Calculated properties

Formula & Symmetry & Theory & Remark & Magnetic moment per atom [μ_B/atom] \\
\hline
K4UO5 & P-1 & HSE06 & - & 0.00 \\
Pt2Ga3 & P-3m1 & r2SCAN & - & 0.00 \\
TlV4O10 & C2/m & r2SCAN & the magnetic order is undecided & 0.00 \\
Mn2B3 & Cmcm & r2SCAN & the magnetic order is undecided & 0.00 \\
PbIn4Te7 & Pmn21 & r²SCAN+rVV10 & - & 0.00 \\
La24GaTi7O48 & Cm & HSE06 & the magnetic order is undecided & 0.01 \\
Sr3WO6 & P21/c & r2SCAN & - & 0.00 \\
Pb27CuSn8Te36 & Pm & r²SCAN+rVV10 & - & 0.00 \\